Calculated properties

r2SCAN+rVV10 run on clean Mo(110), reaction C7H15F3NSi* → CH2* + C6H13F3NSi* at a full inhibitor layer of (dimethylamino)dimethyl(3,3,3-trifluoropropyl)silane (bound by SiMe2(C2H4CF3)(NMe2) → SiC7H15NF3* + ½ H2; 2.0 per nm²), lateral cell area: 1.54 nm² (remark: the reference surface relaxed to a lower form) finished: Bader partial charge on the reacting Mo atom in the transition-state structure = 0.23 e, Bader partial charge on the reacting Si atom in the transition-state structure = 2.50 e, Bader partial charge on the reacting C atom in the transition-state structure = -1.08 e, Bader partial charge on the reacting N atom in the transition-state structure = -1.45 e